DFT results

crystal  space group  case  functional  remark  isotropic ⁸⁷Sr hyperfine coupling constant [MHz]  ⁸⁷Sr anisotropic hyperfine coupling b (A∥ = a + 2b) [MHz]
tetragonal SrTiO3  I4/mcm  Al on Ti's site next to a vacancy of O, charge +2, spin 1/2, on the O site with 4 Sr and 2 Ti at a mean 2.49 Å, about C1 symmetry, nucleus: Sr with 11 O at 2.63 to 2.88 Å, 2.78 Å from the atom with the most spin, mean of 2 alike  r2SCAN on HSE06 geometries  some of the distortion may be the host's own; the isotropic part lacks core polarization  1.15  -0.31